Computed values

Within MACE-MPA-0 (machine-learned potential), PdAl [R-3m] is found to have a highest zone-centre vibration of the computed cell of 259.7 cm⁻¹.
LiAgAl₂Te₃Se [Cm] was studied in r2SCAN meta-GGA, where its highest zone-centre vibration of the computed cell equals 374.6 cm⁻¹ and its energy of mixing from LiAgAl2Se4 and LiAgAl2Te4 in the I-42m structure equals 8.916 meV/atom.
Cd3HgTe4 [P-43m] was studied in DFT (PBEsol), where its highest zone-centre vibration of the computed cell equals 147.4 cm⁻¹ and its energy of mixing from CdTe and HgTe in the F-43m structure equals 3.382 meV/atom.
PdPtAgS₃ [C2/m] was studied in optB88-vdW, where its highest zone-centre vibration of the computed cell equals 332.6 cm⁻¹.
Ba₂Ni [R3̄m] was studied in SevenNet-0 (machine-learned potential), where its highest zone-centre vibration of the computed cell equals 94.55 cm⁻¹.
WFe₂ScN [P4/mmm] was studied in HSE06 hybrid DFT (remark: doubtful), where its highest zone-centre vibration of the computed cell equals 750.1 cm⁻¹.
Co₂AlSi [P4/mmm] was studied in PET-OMat-S (machine-learned potential), where its highest zone-centre vibration of the computed cell equals 405.3 cm⁻¹ and its energy of mixing from CoSi and CoAl in the Pm-3m structure equals -44.20 meV/atom.
Within SevenNet-0 (machine-learned potential), TiNbC [Cm] is found to have a highest zone-centre vibration of the computed cell of 629.7 cm⁻¹.
Within r2SCAN meta-GGA, Sr₃PbS [Pm3̄m] is found to have a highest zone-centre vibration of the computed cell of 281.9 cm⁻¹.
Zn3CdS4 [Pm-3m] was studied in SevenNet-0 (machine-learned potential), where its highest zone-centre vibration of the computed cell equals 281.0 cm⁻¹.
Fr₂Cs₂CuBr₃ [Cmmm] was studied in r2SCAN+D3(BJ), where its highest zone-centre vibration of the computed cell equals 81.58 cm⁻¹.
Within r2SCAN+D3(BJ), KRbAgRhF₆ [F4̄3m] is found to have a highest zone-centre vibration of the computed cell of 522.9 cm⁻¹.
Within r2SCAN meta-GGA, CdZn₃TeSe₃ [Pm] is found to have a highest zone-centre vibration of the computed cell of 214.0 cm⁻¹ and an energy of mixing from CdZn3Se4 and CdZn3Te4 in the Pmm2 structure of 16.07 meV/atom.
Within PET-OMAD-S (machine-learned potential), ScNbSn [P4/nmm] is found to have a highest zone-centre vibration of the computed cell of 231.7 cm⁻¹.
Ba2CuAgO8 [P1] was studied in HSE06 hybrid DFT, where its highest zone-centre vibration of the computed cell equals 1280 cm⁻¹ and its energy of mixing from BaCuO4 and BaAgO4 in the P-1 structure equals 4.334 meV/atom.
Within rVV10, Bi₂S₂BrCl [Pmm2] is found to have a highest zone-centre vibration of the computed cell of 268.8 cm⁻¹.
Sr₂Ca₄TeSe₄S [C2] was studied in DFT (PBEsol), where its highest zone-centre vibration of the computed cell equals 228.6 cm⁻¹, its energy of mixing from Sr2Ca4TeSe5 and Sr2Ca4TeS5 in the C2 structure equals 1.461 meV/atom and its hole mass (harmonic mean over directions) equals 0.396 m_e.
Sn₃SSeTe [Cm] was studied in r2SCAN meta-GGA, where its highest zone-centre vibration of the computed cell equals 203.9 cm⁻¹.
MgAl₂F₈ [C2/m] was studied in PET-MAD-S 1.6+D3(BJ) (machine-learned potential), where its highest zone-centre vibration of the computed cell equals 847.8 cm⁻¹.
Within rVV10, iron(IV) fluoride (FeF₄) [Cmmm] (uniaxial strain ∥ [100]: +1.5%) (remark: not the ground state; doubtful: the cell may not be fully relaxed) is found to have a highest zone-centre vibration of the computed cell of 744.2 cm⁻¹, a largest spin moment on one atom of 3.014 μB, an energy relative to the unstrained cell of 0.053 meV/atom and a uniaxial stress, positive in tension of -0.091 GPa.
Within MACE-MPA-0 (machine-learned potential), CuPt [Pmma] is found to have a highest zone-centre vibration of the computed cell of 209.6 cm⁻¹.
Within PET-OMat-S (machine-learned potential), MgNi₂AsP [Fmm2] is found to have a highest zone-centre vibration of the computed cell of 373.8 cm⁻¹.
Sn₃SiO₈ [P3] was studied in r2SCAN meta-GGA, where its highest zone-centre vibration of the computed cell equals 1098 cm⁻¹.
Within EAM (force field), NiAl₂ [Fm3̄m] is found to have a highest zone-centre vibration of the computed cell of 297.3 cm⁻¹.